DFT results

- GaF3(01-12) surface at a six-coordinate site, reaction Ga* + 3 F* + 2 CH4(g) → Ga vacancy + GaF(CH3)2(g) + 2 HF(g) at a top Ga atom (originally bonded to 6 F), 2.01 nm² surface cell: RPBE//r²SCAN+rVV10 (remark: r2SCAN+rVV10 missed its lab check on which materials etch) ΔE_rxn per atom removed (overall reaction) 3.57 eV
- HfF4(100) with an extra HfF4 formula unit, reaction Hf* + 4 F* + 2 Hacac(g) → HfF2(acac)2(g) + 2 HF(g) at the added Hf atom (originally bonded to 6 F), 1.52 nm² surface cell: ωB97M-V//r²SCAN+rVV10 (remark: r2SCAN+rVV10 missed its lab check on which materials etch) ΔE_rxn per atom removed (overall reaction) 1.41 eV
- bulk MgF2 [P42/mnm], etch reaction MgF2(s) + 2 pyridine(g) → MgF2(py)2(g) (py = pyridine): HSE06-D3(BJ)//r²SCAN+rVV10 (remark: only r2SCAN+rVV10 has a lab check's verdict) ΔE_rxn per atom removed (overall reaction) 1.68 eV
- bulk crystalline ScF3 [Pm-3m], etch reaction ScF3(s) + 3 HCl(g) → ScCl3(g) + 3 HF(g): HSE06-D3(BJ)//r²SCAN+rVV10 (remark: only r2SCAN+rVV10 has a lab check's verdict) ΔE_rxn per atom removed (overall reaction) 3.92 eV
- fluorinated bixbyite In2O3(111) with 3.4 F/nm², reaction In* + 3 F* + 2 SiBr4(g) → In vacancy + InFBr2(g) + 2 SiFBr3(g) at a top In atom (originally bonded to 3 O and 3 F), 1.78 nm² surface cell: RPBE//r²SCAN+rVV10 (remark: r2SCAN+rVV10 missed its lab check on which materials etch) ΔE_rxn per atom removed (overall reaction) 1.37 eV
- δ-ZnCl2(100) surface, reaction Zn* + 2 Cl* + 2 CH4(g) → Zn vacancy + Zn(CH3)2(g) + 2 HCl(g) at a top Zn atom (originally bonded to 4 Cl), 1.82 nm² surface cell: r²SCAN+rVV10 (remark: this method missed its lab check on which materials etch) ΔE_rxn per atom removed (overall reaction) 5.70 eV
- β-Ga2O3(010) slab with a fluorinated surface holding 11.6 F per nm², reaction Ga* + 3 F* + 2 PMe3(g) → Ga vacancy + GaF3(PMe3)2(g) at a top Ga atom (originally bonded to 3 F and 2 O), 1.37 nm² surface cell: rev-vdW-DF2//r²SCAN+rVV10 (remark: not checked against measurements; the surface is metastable, as it has a lower form) ΔE_rxn per atom removed (overall reaction) 1.66 eV
- bulk Ir [Fm-3m], etch reaction Ir(s) + 3 Hacac(g) → Ir(acac)3(g) + 1.5 H2(g): rev-vdW-DF2//r²SCAN+rVV10 (remark: only r2SCAN+rVV10 has a lab check's verdict) ΔE_rxn per atom removed (overall reaction) 1.38 eV